Relaxed structures from a DFT study of interstitial H near the interface of SiO2 on Si(001) under 1.5% biaxial tension

They can include metastable forms and reference structures, such as a clean host or a free molecule. Learned potentials proposed many of the starting structures, and made any amorphous part.

A periodic cell (H13O138Si266, charge +1), relaxed in HSE06:
417
Lattice="11.0519 11.0519 0 -11.0519 11.0519 0 0.5807 0.1501 29.684" pbc="T T T"
O -8.19 8.309 0.191
O 2.863 8.308 0.186
O -2.599 2.739 0.29
O -2.604 13.793 0.287
Si 1.705 7.207 0.628
Si 1.702 18.26 0.627
Si -1.743 9.249 0.742
Si -7.064 9.438 0.653
Si 3.983 9.441 0.652
Si -9.727 12.318 0.723
Si 1.324 12.316 0.71
Si -6.584 15.235 0.656
Si 4.469 15.233 0.655
Si -1.745 20.296 0.739
Si -3.453 7.497 0.79
Si -3.691 12.65 0.783
Si 7.362 12.648 0.78
Si -3.457 18.548 0.784
Si -1.478 3.81 0.867
Si -1.483 14.864 0.868
Si 2.889 5.511 1.866
Si -5.372 8.325 1.937
Si 5.679 8.328 1.931
Si 2.885 16.558 1.861
Si -2.597 5.593 1.976
Si 0.103 8.33 1.968
Si -8.181 11.06 1.987
Si 2.866 11.06 1.983
Si 5.762 13.86 2.05
Si -2.601 16.646 1.975
Si 0.099 19.379 1.966
Si -2.615 11.011 2.079
Si 8.434 11.007 2.074
Si -5.29 13.863 2.053
Si 0.071 2.64 2.163
Si 0.067 13.688 2.152
Si 1.524 4.143 3.293
Si -6.747 6.868 3.252
Si 4.309 6.876 3.254
Si -9.575 9.697 3.341
Si 1.48 9.703 3.345
Si 4.295 12.446 3.299
Si -6.753 12.451 3.305
Si 1.52 15.188 3.286
Si -3.97 4.222 3.379
Si -1.178 6.886 3.353
Si -4.089 9.712 3.376
Si 6.959 9.71 3.373
Si -3.969 15.279 3.383
Si -1.183 17.936 3.352
Si -1.257 12.337 3.49
Si 9.789 12.332 3.485
Si -8.147 8.27 4.607
Si -2.633 8.29 4.646
Si 2.912 8.279 4.612
Si 2.905 13.82 4.644
Si -2.64 19.34 4.644
Si -2.626 2.773 4.71
Si -5.404 5.545 4.693
Si 0.181 5.511 4.693
Si -5.419 11.092 4.719
Si 5.627 11.089 4.715
Si -8.142 13.829 4.652
Si -2.619 13.833 4.713
Si -5.397 16.609 4.697
Si 0.177 16.557 4.688
Si 0.157 11.018 4.786
Si 0.145 22.059 4.779
Si -1.217 4.136 6.027
Si -4.006 6.924 6.016
Si 1.556 6.912 6.006
Si -1.261 9.642 6.049
Si -6.798 9.662 5.997
Si 4.257 9.668 6.011
Si -9.521 12.446 6.025
Si -4.016 12.467 6.043
Si 1.541 12.453 6.046
Si 7.025 12.46 6.041
Si -6.77 15.211 6.017
Si -1.213 15.192 6.041
Si 4.272 15.193 6.009
Si -4.004 17.983 6.031
Si 1.55 17.952 6.004
Si -1.274 20.685 6.05
Si -2.618 5.523 7.343
Si 0.135 19.309 7.35
Si 0.148 2.759 7.379
Si 2.919 5.543 7.374
Si -5.398 8.305 7.353
Si 0.15 8.272 7.355
Si 5.66 8.316 7.372
Si -8.16 11.047 7.35
Si -2.623 11.067 7.37
Si 2.906 11.053 7.379
Si 8.409 11.056 7.371
Si -5.388 13.846 7.369
Si 0.155 13.823 7.401
Si 5.648 13.83 7.369
Si -2.612 16.584 7.358
Si 2.906 16.569 7.365
Si 1.532 4.149 8.699
Si -1.231 6.896 8.681
Si 4.295 6.929 8.73
Si -4.016 9.691 8.694
Si 1.512 9.669 8.706
Si 7.028 9.697 8.736
Si -6.773 12.445 8.665
Si -1.238 12.438 8.733
Si 4.29 12.443 8.714
Si 9.795 12.433 8.714
Si -3.991 15.213 8.711
Si 1.53 15.209 8.743
Si 7.042 15.206 8.689
Si -1.231 17.948 8.715
Si 4.291 17.948 8.695
Si 1.501 20.71 8.677
Si 0.147 5.524 10.026
Si -2.626 8.278 9.999
Si 8.428 8.285 10.036
Si -5.403 11.094 10.011
Si -8.124 13.822 10.024
Si 8.396 13.823 10.048
Si 5.685 16.583 10.047
Si 2.881 19.321 10.011
Si 0.128 22.082 10.028
Si 2.901 8.316 10.072
Si 0.146 11.043 10.064
Si 5.657 11.093 10.091
Si -2.622 13.836 10.074
Si 2.925 13.818 10.066
Si -5.354 16.599 10.059
Si 0.141 16.59 10.088
Si -1.273 4.178 11.345
Si -6.772 9.664 11.287
Si -9.511 12.417 11.32
Si -3.983 6.917 11.379
Si 1.525 6.887 11.383
Si 7.072 6.922 11.418
Si -1.268 9.64 11.353
Si 4.265 9.726 11.429
Si 9.796 9.658 11.383
Si 1.554 12.42 11.395
Si -4.051 12.465 11.389
Si -6.736 15.201 11.377
Si -1.238 15.214 11.435
Si 4.315 15.207 11.401
Si 1.531 17.975 11.431
Si 7.024 12.482 11.458
Si 0.136 2.769 12.581
Si -5.392 8.334 12.643
Si -8.139 11.003 12.639
Si -2.701 11.007 12.647
Si 2.966 5.535 12.717
Si 0.091 8.23 12.692
Si 5.678 8.336 12.709
Si 8.416 11.03 12.724
Si 0.179 13.801 12.702
Si 2.957 16.588 12.742
Si -2.612 5.546 12.759
Si 2.896 11.086 12.833
Si -5.39 13.867 12.797
Si 5.645 13.877 12.847
Si -2.614 16.603 12.807
Si 0.099 19.346 12.767
Si 1.494 4.131 13.926
Si -1.294 12.384 13.882
Si 9.839 12.469 13.942
Si 1.456 9.582 14.01
Si -6.751 12.32 14.004
Si 4.34 18.051 14.028
Si 1.535 20.735 14.042
Si -1.251 6.912 14.145
Si 4.334 6.97 14.064
Si -4.061 9.66 14.055
Si 7.028 9.684 14.106
Si 1.587 15.17 14.051
Si 4.272 12.495 14.241
Si -3.999 15.26 14.198
Si 7.056 15.3 14.168
Si -1.226 17.969 14.189
Si 2.7 2.52 15.158
Si -0.026 10.927 15.225
Si 11.284 11.194 15.318
Si -2.521 13.768 15.323
Si 8.497 13.804 15.332
Si 0.22 5.478 15.369
Si 2.871 8.283 15.379
Si 0.232 16.517 15.408
Si 2.885 19.347 15.373
Si 5.749 5.755 15.53
Si -5.23 5.856 15.482
Si -2.69 8.323 15.456
Si 8.448 8.379 15.492
Si -5.383 11.051 15.464
Si 5.694 11.074 15.507
Si 3.072 14.086 15.59
O 1.034 11.953 15.937
O 1.417 1.486 16.004
O -7.508 14.311 16.336
Si -0.894 3.823 16.588
Si -0.782 14.754 16.58
Si 1.783 6.654 16.708
Si -6.937 9.759 16.703
Si 4.119 9.756 16.705
Si -1.573 9.936 16.702
Si 9.645 10.027 16.742
Si 7.404 12.249 16.72
Si -3.691 12.261 16.681
Si 4.252 15.767 16.684
Si 1.808 17.706 16.71
Si 4.199 4.659 16.891
Si 7.02 7.223 17.05
Si -4.055 7.243 17.057
Si 0.819 13.102 17.057
O 2.334 13.7 17.053
O -2.638 11.1 17.207
O 8.531 11.142 17.212
O 3.043 16.756 17.234
O 2.949 5.637 17.283
Si 0.714 2.341 17.356
H -7.862 10.7 17.403
H 3.209 10.684 17.433
H -1.317 4.304 17.913
O -4.268 13.19 17.898
O 5.077 15.116 17.929
H -1.211 15.154 17.934
H 1.842 3.004 18.017
O 0.966 7.306 17.954
O -0.977 9.144 18.01
O 6.882 13.144 17.98
O 1.033 18.355 17.99
O -0.857 20.228 18.026
Si -5.564 8.665 18.204
Si 5.505 8.654 18.189
O -5.964 15.277 18.165
O 0.123 1.185 18.333
O 0.316 12.33 18.383
O -3.449 4.562 18.702
Si -0.356 7.821 18.727
Si -4.629 14.541 18.716
Si 6.386 14.529 18.664
O -3.378 15.585 18.721
O -1.405 17.66 18.724
Si -0.303 18.862 18.736
O -1.432 6.595 18.758
Si -2.997 6.125 18.939
Si -2.961 17.164 18.933
O -4.957 9.946 19.047
O 6.115 9.932 19.042
O -6.16 7.636 19.339
O 4.896 7.623 19.318
Si 0.012 1.182 19.965
Si 0.06 12.294 19.974
O 5.913 14.184 20.149
O 0.112 8.286 20.199
O -5.035 14.096 20.196
O 0.112 19.291 20.236
O -1.534 12.221 20.317
O 0.773 2.521 20.44
O 9.492 12.209 20.375
O -3.243 6.378 20.533
Si -5.253 10.505 20.546
Si 5.782 10.505 20.53
O -10.364 10.867 20.514
O 0.713 10.916 20.547
O 0.727 13.639 20.54
O -3.217 17.427 20.526
O -6.234 11.786 20.609
O 4.831 11.808 20.566
O -7.674 13.944 20.745
O 3.336 13.936 20.805
Si -6.37 7.764 20.949
Si 4.674 7.758 20.925
Si -6.202 13.351 21.027
Si 4.822 13.368 21.012
O 1.739 4.93 21.115
O -3.837 10.98 21.133
O 1.742 16.026 21.138
O 3.152 7.291 21.22
Si 0.054 9.574 21.181
O 7.191 10.95 21.164
Si 0.037 20.591 21.195
Si 1.907 3.306 21.301
O -5.994 9.298 21.349
O 5.009 9.304 21.316
O 3.153 18.384 21.256
Si -2.293 11.291 21.422
Si 1.885 14.404 21.363
O 9.525 9.846 21.485
O -1.509 9.88 21.485
Si 8.733 11.255 21.46
O -5.416 6.783 21.796
O 5.65 6.803 21.779
Si 2.419 6.092 22.03
Si -3.935 6.174 21.991
Si -3.925 17.234 21.98
Si 2.423 17.177 22.058
O -3.994 4.612 22.445
O -4.007 15.675 22.441
O 5.334 13.577 22.532
O 0.82 9.229 22.551
O -5.747 13.593 22.558
O 0.806 20.295 22.572
O 1.654 2.818 22.812
O -2.201 12.051 22.83
O 3.56 5.305 22.86
O 8.848 12.001 22.87
O 1.638 13.956 22.887
O 3.563 16.377 22.877
O 1.367 6.726 23.073
O 1.378 17.803 23.112
O -3.177 18.07 23.148
O -3.191 7.013 23.158
Si -4.763 14.582 23.387
Si 6.294 14.569 23.381
H 2.057 3.285 23.55
H 2.067 14.42 23.61
Si 0.702 8.074 23.676
Si 0.701 19.145 23.706
O -0.837 7.765 23.982
O -0.836 18.831 24.011
O -3.749 13.637 24.219
O 7.303 13.627 24.223
Si -2.837 12.295 24.284
Si 8.2 12.279 24.312
Si 3.994 5.175 24.399
O -5.668 15.418 24.435
O 5.384 15.402 24.428
Si 4.008 16.235 24.41
Si -2.289 7.311 24.471
Si -2.292 18.362 24.474
O -3.701 10.969 24.702
O 7.322 10.963 24.726
O 2.779 4.308 25.046
O 4.172 6.638 25.045
O 1.414 8.562 25.028
O 2.79 15.383 25.069
O 4.204 17.696 25.054
O 1.414 19.647 25.05
O -2.154 5.925 25.312
O -1.584 12.569 25.27
O 9.45 12.556 25.301
O -2.16 16.97 25.307
O -2.896 8.523 25.381
O 8.138 8.513 25.386
H 2.866 10.596 25.447
O -5.422 8.895 25.469
O 5.611 8.883 25.471
H -8.169 10.617 25.465
Si -4.003 9.684 25.664
Si 7.028 9.669 25.676
O 0.808 2.736 25.889
O 0.815 13.797 25.899
Si -6.349 7.734 26.145
Si 4.681 7.72 26.141
Si -8.817 9.481 26.131
Si 2.217 9.46 26.113
Si 2.087 3.623 26.338
Si -0.684 2.274 26.381
Si -0.681 13.328 26.369
Si 2.094 14.682 26.35
O -1.465 3.666 26.735
O -7.659 8.49 26.743
O 3.374 8.477 26.742
O -1.471 14.714 26.731
Si -1.894 5.241 26.758
Si -1.897 16.288 26.753
O -7.832 13.753 27.025
O 3.227 13.752 27.026
O -5.591 15.207 27.148
O 5.461 15.22 27.147
O -5.501 6.866 27.24
O 5.534 6.85 27.23
O 1.185 10.057 27.222
O -4.027 10.335 27.157
O 7.012 10.313 27.172
O 1.211 21.128 27.248
O 1.656 4.817 27.324
O 1.664 15.87 27.342
O -0.683 6.08 27.467
O -0.442 12.213 27.537
O -5.618 12.503 27.496
O 5.447 12.509 27.486
O -0.683 17.129 27.457
O -0.432 1.169 27.555
O -3.284 5.381 27.569
O -3.289 16.433 27.564
Si -6.385 13.91 27.728
Si 4.676 13.914 27.723
Si -4.88 16.52 27.807
Si 6.177 16.528 27.812
Si 0.224 10.892 28.231
Si 11.282 10.897 28.248
Si -4.805 11.287 28.214
Si 6.244 11.288 28.215
Si 0.622 5.577 28.297
Si 0.618 16.634 28.299
O -0.891 9.88 28.856
O 10.165 9.877 28.853
O 1.451 6.77 29.012
H -3.161 7.395 29.043
O -5.841 10.342 29.03
O 5.198 10.359 29.033
O 1.443 17.832 29.01
H -3.164 18.443 29.038
O -3.726 12.004 29.179
O 7.329 12.003 29.174
O -6.58 14.245 29.302
O 4.482 14.242 29.299
H 2.471 2.326 29.411
O 0.064 4.498 29.351
H 2.477 13.386 29.411
O 0.056 15.559 29.354
O -5.153 16.45 29.41
O 5.9 16.453 29.413
O 1.048 11.362 29.538
O -10.018 11.362 29.569

A periodic cell (H13O138Si266, net moment 1 μB), relaxed in HSE06:
417
Lattice="11.0519 11.0519 0 -11.0519 11.0519 0 0.5807 0.1501 29.684" pbc="T T T"
O -8.19 8.31 0.182
O 2.861 8.31 0.195
O -2.599 2.741 0.289
O -2.604 13.793 0.287
Si 1.703 7.208 0.636
Si 1.701 18.26 0.62
Si -1.743 9.249 0.746
Si -7.064 9.437 0.651
Si 3.977 9.445 0.668
Si -9.727 12.313 0.725
Si 1.322 12.323 0.713
Si -6.587 15.229 0.67
Si 4.469 15.231 0.653
Si -1.746 20.295 0.746
Si -3.451 7.498 0.791
Si -3.692 12.649 0.783
Si 7.363 12.649 0.783
Si -3.458 18.549 0.793
Si -1.478 3.811 0.871
Si -1.486 14.868 0.868
Si 2.888 5.511 1.873
Si -5.371 8.327 1.935
Si 5.679 8.332 1.939
Si 2.886 16.561 1.856
Si -2.595 5.595 1.979
Si 0.103 8.331 1.973
Si -8.177 11.06 1.988
Si 2.86 11.066 1.993
Si 5.765 13.863 2.05
Si -2.6 16.648 1.981
Si 0.103 19.379 1.966
Si -2.615 11.013 2.079
Si 8.437 11.011 2.077
Si -5.287 13.86 2.06
Si 0.073 2.64 2.162
Si 0.069 13.696 2.154
Si 1.525 4.142 3.298
Si -6.744 6.871 3.25
Si 4.31 6.877 3.26
Si -9.571 9.698 3.342
Si -6.751 12.449 3.311
Si 4.301 12.453 3.302
Si 1.525 15.196 3.285
Si -3.966 4.224 3.382
Si -1.177 6.886 3.357
Si -4.089 9.713 3.377
Si 1.478 9.703 3.351
Si 6.965 9.715 3.377
Si -3.966 15.279 3.387
Si -1.176 17.939 3.354
Si -1.256 12.34 3.488
Si 9.794 12.335 3.489
Si -8.14 8.275 4.609
Si -2.632 8.293 4.647
Si 2.914 8.282 4.616
Si 2.917 13.836 4.644
Si -2.63 19.346 4.646
Si -2.619 2.778 4.713
Si 0.184 5.512 4.697
Si -5.397 5.553 4.692
Si -5.415 11.093 4.723
Si 5.636 11.097 4.719
Si -8.138 13.83 4.656
Si -2.614 13.834 4.716
Si -5.393 16.61 4.7
Si 0.187 16.564 4.69
Si 0.155 11.021 4.788
Si 0.154 22.063 4.781
Si -1.211 4.138 6.035
Si -4.002 6.928 6.02
Si 1.56 6.912 6.011
Si -6.792 9.665 6.004
Si 4.265 9.674 6.008
Si -9.514 12.448 6.032
Si -4.012 12.467 6.046
Si 1.551 12.462 6.028
Si 7.036 12.467 6.048
Si -6.765 15.211 6.021
Si -1.203 15.195 6.036
Si 4.284 15.208 6.018
Si -3.995 17.987 6.026
Si 1.559 17.96 6.009
Si -1.262 9.643 6.052
Si -1.263 20.691 6.055
Si -2.612 5.528 7.346
Si 0.158 2.762 7.388
Si 2.925 5.544 7.378
Si -5.389 8.311 7.36
Si 0.152 8.274 7.356
Si 5.671 8.322 7.365
Si -8.151 11.053 7.36
Si -2.621 11.068 7.375
Si 2.912 11.069 7.362
Si 8.425 11.065 7.379
Si -5.381 13.846 7.373
Si 0.175 13.826 7.387
Si 5.664 13.844 7.375
Si -2.6 16.589 7.35
Si 2.922 16.59 7.378
Si 0.15 19.319 7.358
Si 1.543 4.149 8.71
Si -1.225 6.894 8.689
Si 4.308 6.935 8.721
Si -4.015 9.694 8.708
Si 1.518 9.688 8.683
Si 7.04 9.701 8.729
Si -6.765 12.45 8.677
Si -1.216 12.442 8.714
Si 9.814 12.437 8.731
Si 4.295 12.454 8.703
Si -3.977 15.218 8.701
Si 1.548 15.211 8.732
Si 7.061 15.213 8.706
Si -1.219 17.95 8.709
Si 4.301 17.975 8.723
Si 1.513 20.72 8.694
Si 0.155 5.523 10.035
Si -2.619 8.279 10.007
Si 2.908 8.342 10.037
Si -5.397 11.101 10.03
Si -8.112 13.826 10.043
Si -2.589 13.841 10.045
Si -5.342 16.602 10.048
Si -2.611 19.34 10.027
Si 0.156 11.048 10.054
Si 5.665 11.107 10.069
Si 2.939 13.826 10.066
Si 8.424 13.833 10.069
Si 0.162 16.588 10.07
Si 5.697 16.593 10.057
Si 2.9 19.362 10.053
Si 0.151 22.092 10.055
Si 1.541 6.92 11.342
Si -1.229 4.164 11.391
Si -3.974 6.921 11.396
Si 7.085 6.924 11.406
Si -1.253 9.644 11.351
Si -6.778 9.727 11.367
Si 4.272 9.741 11.398
Si 9.803 9.655 11.381
Si -9.488 12.426 11.362
Si 1.562 12.426 11.386
Si -4.006 12.478 11.359
Si 7.027 12.482 11.444
Si -6.713 15.212 11.378
Si -1.215 15.217 11.415
Si 4.332 15.211 11.41
Si 1.541 17.969 11.419
Si -2.684 11.013 12.637
Si 0.181 2.755 12.657
Si 2.973 5.579 12.671
Si 0.106 8.23 12.681
Si -5.385 8.345 12.659
Si 5.678 8.35 12.674
Si 8.41 11.033 12.704
Si 0.189 13.805 12.698
Si 2.968 16.594 12.745
Si 0.115 19.327 12.747
Si -2.598 5.539 12.768
Si -8.13 11.082 12.769
Si 2.909 11.091 12.813
Si -5.324 13.877 12.764
Si -2.587 16.601 12.785
Si 5.668 13.879 12.851
Si 1.583 4.169 13.924
Si -1.285 12.388 13.882
Si 4.345 6.991 14.03
Si 1.48 9.582 13.991
Si 9.837 12.413 13.954
Si 1.593 15.175 14.05
Si 4.346 18.056 14.043
Si -1.226 6.899 14.14
Si -4.044 9.673 14.058
Si 7.015 9.684 14.077
Si -6.681 12.469 14.079
Si 1.497 20.71 14.052
Si 4.277 12.499 14.227
Si -3.967 15.274 14.177
Si 7.094 15.278 14.192
Si -1.223 17.965 14.174
Si 3.167 3.054 15.203
Si -0.001 10.922 15.201
Si 0.249 5.463 15.35
Si -2.519 13.764 15.331
Si -2.67 8.311 15.438
Si 2.883 8.285 15.369
Si 11.161 11.037 15.361
Si 8.556 13.786 15.358
Si 0.233 16.518 15.405
Si 2.88 19.35 15.381
Si -5.216 5.843 15.478
Si 5.788 5.797 15.485
Si 8.393 8.336 15.462
Si -5.355 11.075 15.468
Si 5.693 11.079 15.487
Si 3.081 14.089 15.585
O 1.044 11.954 15.929
O 1.132 0.996 16.187
Si -0.756 3.751 16.586
Si 4.178 4.6 16.626
Si -0.778 14.751 16.579
Si 1.809 6.623 16.679
Si -6.918 9.769 16.69
Si 4.12 9.769 16.694
Si -1.524 9.899 16.676
Si 9.545 9.932 16.718
Si -3.642 12.216 16.705
Si 7.405 12.234 16.71
Si 4.259 15.77 16.688
Si 1.806 17.703 16.719
Si -4.028 7.227 17.046
Si 6.992 7.232 17.03
Si 0.827 13.103 17.048
O 2.342 13.699 17.048
O 2.999 5.608 17.187
O -2.571 11.065 17.203
O 8.454 11.068 17.219
O 3.043 16.75 17.241
Si 0.75 2.113 17.312
H -7.816 10.695 17.436
H 3.206 10.699 17.416
O -6.036 14.968 17.846
O 2.103 2.76 17.934
H -1.207 4.247 17.898
H -1.216 15.14 17.936
O 5.085 15.124 17.937
O 1.022 7.247 17.967
O -0.91 9.1 17.972
O -4.17 13.081 17.991
O 6.861 13.125 17.968
O 1.002 18.321 18
O -0.947 20.147 18.017
Si -5.54 8.656 18.175
Si 5.488 8.657 18.188
O -0.061 1.267 18.441
O 0.329 12.327 18.376
Si -4.701 14.478 18.612
O -3.504 15.586 18.637
O -3.424 4.534 18.688
Si -0.31 7.778 18.707
Si 6.397 14.515 18.652
O -1.436 17.584 18.722
Si -0.355 18.809 18.728
H 2.472 2.528 18.792
O -1.401 6.567 18.754
Si -2.968 6.097 18.919
Si -3.015 17.14 18.89
O -4.919 9.929 19.029
O 6.093 9.913 19.083
O -6.155 7.641 19.32
O 4.865 7.611 19.303
Si -0.139 1.195 20.042
Si 0.067 12.29 19.963
O -5.208 14.192 20.107
O 5.925 14.17 20.143
O 0.137 8.264 20.184
O 0.051 19.26 20.229
O -1.527 12.223 20.313
O -3.23 6.355 20.516
Si -5.245 10.511 20.509
O 0.712 10.908 20.536
O -6.232 11.792 20.537
O 9.345 12.185 20.457
O 0.733 13.635 20.535
O -3.268 17.388 20.491
O 0.561 21.917 20.54
O 0.63 2.496 20.609
Si 5.712 10.482 20.558
O 4.794 11.809 20.563
O -7.807 13.847 20.704
O 3.341 13.961 20.792
Si 4.62 7.737 20.904
Si -6.362 7.775 20.926
Si -6.281 13.353 20.965
Si 4.819 13.371 20.999
O -3.845 11.006 21.125
O 1.737 16.035 21.132
O 1.681 4.88 21.198
O 3.109 7.232 21.192
Si 0.051 9.557 21.151
O 3.163 18.39 21.248
Si -0.049 20.56 21.186
O -5.993 9.314 21.323
O 4.889 9.292 21.309
O 7.089 10.889 21.285
Si 1.825 3.257 21.385
O -1.521 9.854 21.424
Si -2.289 11.277 21.399
Si 1.886 14.412 21.351
O 9.432 9.774 21.493
Si 8.642 11.185 21.526
O -5.403 6.8 21.779
O 5.62 6.814 21.77
Si -3.963 17.221 21.95
Si -3.929 6.171 21.97
Si 2.426 17.186 22.046
Si 2.39 6.066 22.053
O -4.005 4.614 22.439
O -4.055 15.662 22.409
O 0.797 9.225 22.537
O -5.814 13.605 22.491
O 5.325 13.577 22.524
O 0.741 20.278 22.559
O -2.169 11.995 22.828
O 1.707 2.773 22.91
O 3.553 5.3 22.874
O 8.833 11.903 22.944
O 1.643 13.963 22.877
O 3.563 16.381 22.868
O 1.364 6.73 23.103
O -3.179 7.004 23.142
O 1.383 17.808 23.107
O -3.198 18.04 23.125
Si -4.806 14.556 23.338
Si 6.285 14.567 23.371
H 2.104 3.284 23.622
H 2.071 14.431 23.598
Si 0.693 8.086 23.676
Si 0.673 19.134 23.696
O -0.842 7.778 23.998
O -0.855 18.787 24.013
O -3.784 13.591 24.136
O 7.298 13.625 24.212
Si -2.845 12.273 24.256
Si 3.991 5.154 24.409
Si 8.171 12.266 24.354
O -5.687 15.369 24.427
O 5.376 15.396 24.423
Si 4.002 16.232 24.401
Si -2.295 7.305 24.465
Si -2.324 18.343 24.456
O -3.709 10.954 24.692
O 7.263 10.979 24.787
O 1.412 8.595 25.017
O 4.196 17.692 25.048
O 1.381 19.654 25.039
O 2.768 4.298 25.059
O 4.182 6.609 25.067
O 2.782 15.381 25.062
O -2.152 5.919 25.309
O -1.613 12.586 25.259
O 9.416 12.559 25.344
O -2.203 16.961 25.308
O -2.918 8.507 25.38
O 8.109 8.508 25.358
O -5.441 8.897 25.473
O 5.585 8.873 25.495
H -8.185 10.612 25.453
H 2.896 10.593 25.483
Si -4.016 9.677 25.661
Si 7.003 9.656 25.699
O 0.793 2.736 25.913
O 0.806 13.794 25.896
Si -6.368 7.731 26.142
Si 2.217 9.461 26.123
Si 2.212 20.531 26.118
Si 4.667 7.702 26.162
Si 2.088 14.678 26.344
Si -0.701 2.277 26.408
Si 2.074 3.621 26.355
Si -0.695 13.328 26.359
O -7.685 8.483 26.73
O -1.479 14.715 26.728
O -1.475 3.674 26.756
Si -1.899 5.25 26.762
O 3.349 8.448 26.752
Si -1.909 16.288 26.752
O -7.84 13.753 27.039
O 3.227 13.751 27.019
O 5.463 15.215 27.142
O -5.523 6.864 27.239
O 1.182 10.061 27.227
O -4.032 10.336 27.151
O 7.003 10.275 27.207
O -5.598 15.209 27.156
O 1.197 21.133 27.241
O 1.652 4.825 27.33
O 5.527 6.847 27.255
O 1.658 15.865 27.338
O -0.686 17.128 27.44
O -0.687 6.09 27.47
O -0.459 12.206 27.521
O -5.623 12.505 27.497
O 5.449 12.502 27.483
O -0.441 1.174 27.581
O -3.294 5.399 27.563
O -3.291 16.428 27.58
Si -6.39 13.909 27.737
Si 4.677 13.908 27.718
Si -4.882 16.515 27.824
Si 6.167 16.53 27.808
Si 0.217 10.897 28.231
Si -4.806 11.288 28.213
Si 6.24 11.282 28.227
Si 0.616 5.585 28.303
Si 11.277 10.895 28.256
Si 0.612 16.634 28.29
O -0.892 9.882 28.858
O 10.162 9.872 28.857
O 1.447 6.775 29.017
H -3.155 7.397 29.044
O -5.841 10.341 29.026
O 5.182 10.372 29.049
O 1.439 17.832 29.001
H -3.166 18.443 29.047
O -3.727 12.006 29.175
O 7.328 12.004 29.176
O -6.582 14.242 29.311
O 4.486 14.238 29.293
O 0.044 15.565 29.346
H 2.465 2.317 29.405
O 0.059 4.502 29.352
H 2.485 13.39 29.417
O -5.152 16.442 29.425
O 5.896 16.453 29.409
O 1.038 11.381 29.532
O -10.013 11.349 29.574
